Calculated properties

| compound | space group | system | theory | remark | result |
|---|---|---|---|---|---|
| gas-phase reaction SbH3 + NH3 → SbH2(NH2) + H2 | - | - | PBE0-D3(BJ) | not checked against measurements; the barrier from the reactants' complex may be much higher | enthalpy of activation at 298 K (one step, relative to separated reactants) 169.2 kJ/mol; ΔS^‡ of the elementary step at 298 K and 1 bar, vs. separated reactants -133 J/(mol K) |
| the gas-phase dissociative ionization e⁻ + Ga(OEt) → Ga⁺ + OEt + 2 e⁻ | - | - | r2SCAN-D4//ωB97X-D3(BJ) | not checked against measurements; a structure keeps a stray imaginary mode | thermochemical threshold E_th(0 K) 10.08 eV |
| amorphous Ga-Zn oxide (Ga:Zn = 2:1) | - | O atom (of those within 4 Å) whose 1s level changes most at an O vacancy (charge 0) | DFT (r2SCAN) | such values missed their lab check; a learned potential made the glass; some sites include a lasting rearrangement of the glass | average absolute ¹⁷O quadrupole coupling constant C_Q for 6 sites 4.87 MHz; minimum magnitude of the ¹⁷O quadrupolar coupling constant C_Q over 6 sites 3.72 MHz; ¹⁷O C_Q magnitude (max of 6 sites) 6.00 MHz; standard deviation (1σ) of the magnitude of the ¹⁷O quadrupolar coupling constant C_Q over 6 sites 0.74 MHz |
| gas-phase reaction BCl2(OiPr) → BCl2 + OiPr | - | - | ωB97M(2)//PBE0-D3(BJ) | not checked against measurements | bond dissociation enthalpy, ΔH_298 580.8 kJ/mol |
| NH adsorbed on hydroxylated anatase TiO2(001), with 4.7 terminal OH per nm² | - | coverage 0.78 per nm², intact | RPBE-D3//r2SCAN+rVV10 | not checked against measurements; the real surface's reconstruction is left out; at best metastable, as a reacted form is lower in r2SCAN+rVV10 | E_slab+ads − E_slab − E_ads,free -1.65 eV |
| amorphous Al2O3 with 7.2 OH/nm² | - | reaction O-H* + Ru(EtCp)2 → O-Ru(EtCp)* + EtCpH (Ru(EtCp)2 = bis(ethylcyclopentadienyl)ruthenium) at a full inhibitor layer of (dimethylamino)trimethylsilane (bound by SiMe3(NMe2) + H* → SiC3H9* + C2H7N; 2.7 per nm²), less one molecule per cell,, in-plane cell area 1.11 nm², pressure of the gas 10 Pa | transition-state theory on r2SCAN+rVV10 | not checked against measurements; one patch of a glass that a learned potential made; the slab has a lower form; with estimated vibrations | −k_B d ln k_des/d(1/T) of the gaseous product at 250 °C 1.28 eV; log10(A_des / s⁻¹) for the gaseous product at 250 °C 20.2; log10 k_des (k_des in s⁻¹) for the gaseous product at 250 °C 7.8 |
| gaseous Ga(tBu)Cl2 | - | - | PBE0-D3(BJ) | - | dipole moment of the molecule, μ 3.36 D; orbital energy of the HOMO -7.89 eV; calculated HOMO-LUMO separation 6.72 eV; vibrational zero-point energy 324.3 kJ/mol; standard entropy S° at 298 K 429 J/(mol K); harmonic wavenumber of the strongest infrared band 422 cm⁻¹ |
| gas-phase abstraction Ni(tmeda)Cl2 + CH3 → Ni(tmeda)Cl + CH3Cl | - | tmeda: tetramethylethylenediamine | ωB97M-V//ωB97X-D3(BJ) | spin-contaminated | Eckart tunneling correction factor for the highest transition state at 100 °C 1.3; Eckart tunneling correction factor for the highest transition state at 200 °C 1.2; Eckart tunneling correction factor for the highest transition state at 300 °C 1.1; Eckart tunneling correction factor for the highest transition state at 400 °C 1.1 |
| amorphous Si3N4 with 4.3 NH2 and 4.3 NH per nm² | - | tetraisopropoxohafnium adsorbed, 2.33 nm² cell | r2SCAN+rVV10 | one patch of a glass that a learned potential made; the slab has a lower form | closest O···Si contact, O of the molecule to Si of the surface 1.83 angstrom; closest Hf···N contact, Hf of the molecule to N of the surface 2.28 angstrom; closest O···H contact, O of the molecule to H of the surface 2.21 angstrom; maximum Hf-O bond elongation upon adsorption 18 %; Q_Bader(adsorbate) -0.16 e |
| a (100) superlattice of rutile TiO2 and HfO2 | - | 3 and 1 cation planes in turn, stress-free, space group P2, the ideal rutile cell's axes, single domain at 0 K and fixed strain | DFT-PBEsol | the same calculation in r2SCAN+rVV10 missed its lab check; the cell is polar, so this may be a frozen ferroelectric's response; undoped rutile TiO2 comes out much too soft | smallest principal static dielectric constant ε_s,min 62.1; second-largest principal static dielectric constant 70.1; max. principal static k-value 74.0 |
| (Ca, Si)-codoped w-Al0.67Sc0.33N with Ca on 4.17% and Si on 4.17% of cation sites | - | zero stress, one Al28Sc16Si2Ca2N48 SQS supercell, best unconstrained minimum-energy path found for switching 48 f.u. | DFT (LDA) | not checked against measurements | ferroelectric switching energy barrier 58.2 meV per formula unit |
| amorphous SiN:H containing 20 at.% hydrogen (modeled as Si44N62H26) | - | reaction Si-N + CH3OH → Si-OCH3 + H-N of one molecule with one Si-N bond, cleavage of one typical 1.74 Å bond between the attacked Si (bonded to 1 H, 3 N) and N (bonded to 3 Si, at 111° and 126° to the cleaved bond) | r2SCAN+rVV10 | the glass is a bond-switching model; the attacked bond doesn't fully break | zero-point energy correction to the transition-state energy relative to the free gas and the empty glass 0.03 eV; ZPE correction to ΔE_rxn (relative to the separated gas molecule and glass) 0.16 eV |
| amorphous SiO2 with 4.1 Si-CH3 groups/nm² | - | Hf atom (bonded to 4 Cl, and to 2 O of the surface) of intact adsorbed HfCl4, surface coverage 0.69 nm⁻² | r2SCAN ΔSCF on r2SCAN+rVV10 geometries | not checked against measurements; one small patch, and a learned potential made the glass; at best metastable, as a reacted form is lower; less sure for a transition metal in a compound | hafnium 4f7/2 core-electron binding energy shift (ΔCEBE) from Hf bonded to 4 Cl in gaseous HfCl4 -2.06 eV; Hf 4f7/2 XPS shift due to initial-state effects, relative to Hf with 4 bonded Cl neighbors in HfCl4 vapor -1.26 eV; core-hole screening part of the Hf 4f7/2 CLS relative to Hf coordinated to 4 Cl in an isolated HfCl4 molecule -0.80 eV |
| monoclinic HfO2 | P21/c | Al-N pair (Al_Hf–N_O), charge +2, at a 3-fold site of O, C1 symmetry, local vibrational mode: the only one | DFT (r2SCAN) | its lab check passed, but had no case like this | harmonic ¹⁴N → ¹⁵N isotope shift for the defect N atom -18.1 cm⁻¹; harmonic isotopic shift on replacing ¹⁶O with ¹⁸O at a site 1.43 Å from the defect's N -15.1 cm⁻¹ |
| β-Ga2O3 | C2/m | Mg interstitial defect (Mg_i) | DFT (r2SCAN) | - | Q_Bader(Mg), q = +2 1.74 e |
| (11-20) face of alpha-AlF3 | - | reaction AlH2* + F* + H2(g) → AlH3* + HF(g) at a top Al atom (originally bonded to 5 F), in-plane supercell area: 1.39 nm2 | r2SCAN+rVV10 | not checked against measurements; a state may be metastable | ΔE_uptake of the ligand 2.34 eV |